DFT results

With r²SCAN with HSE06 band edges, we obtain for aluminum replacing titanium in CaO$_6$TeTi (P312, #149) a free-to-bound emission linewidth at room temperature (electron capture in charge state 0) of 0.71 eV.
Calculations on interstitial O in Li2W2O7 (P-1) with r²SCAN with HSE06 band edges yield an emission FWHM at room temperature for hole capture in charge state -2 of 0.68 eV.
Calculations on tantalum replacing hafnium in Ba$_3$F$_{10}$Hf (Cmcm, #63) with r²SCAN with HSE06 band edges yield an emission FWHM at room temperature for hole capture in charge state 0 of 0.74 eV.
With r²SCAN with HSE06 band edges, we obtain for magnesium replacing silicon in sinoite (N$_2$OSi$_2$) a free-to-bound emission linewidth at room temperature (electron capture in charge state -1) of 0.76 eV.
With r²SCAN with HSE06 band edges, we obtain for a vacancy on the fluorine sublattice in BaF$_7$P (P-1, #2) (site 2i at 0.28 0.59 0.59) an emission FWHM at room temperature for hole capture in charge state -1 of 1.02 eV.
With r²SCAN with HSE06 band edges, we obtain for a substitutional nitrogen impurity in diamond (C) an emission FWHM at room temperature for hole capture in charge state 0 of 0.72 eV.
Calculations on oxygen replacing iodine in I$_3$Pt (C2/c, #15) (site 8f at 0.14 0.1 0.12) with r²SCAN+rVV10 with HSE06 band edges yield an emission FWHM at room temperature for hole capture in charge state -1 of 0.18 eV.
With r²SCAN+rVV10 with HSE06 band edges, we obtain for V on Mg's site in MgCdSe2 (P-4m2) an emission FWHM at room temperature for hole capture in charge state 0 of 0.37 eV.
With r²SCAN with HSE06 band edges, we obtain for sulfur replacing phosphorus in tetragonal CdP$_2$ (site 8b at 0.02 0.02 0.63) an emission FWHM at room temperature for hole capture in charge state 0 of 0.47 eV.
Calculations on N on O's site in high-temperature clinoenstatite (MgSiO3) (C2/c) (site 8f at 0.15 0.47 0.88) with r²SCAN with HSE06 band edges yield a free-to-bound emission linewidth at room temperature (electron capture in charge state 0) of 0.85 eV.
With r²SCAN+rVV10 with HSE06 band edges, we obtain for a vacancy on the sulfur sublattice in Ag$_2$CdS$_2$Se$_2$Sn (Fmm2, #42) (remark: further charges may be stable) an emission FWHM at room temperature for hole capture in charge state +1 of 0.22 eV.
With r²SCAN+rVV10 with HSE06 band edges, we obtain for a vacancy on the germanium sublattice in BaGeS$_4$Sr (P2$_1$/m, #11) (remark: By its imaginary polar vibration the perfect crystal would distort at 0 K, and these numbers are for the undistorted form) an emission FWHM at room temperature for hole capture in charge state -4 of 0.45 eV.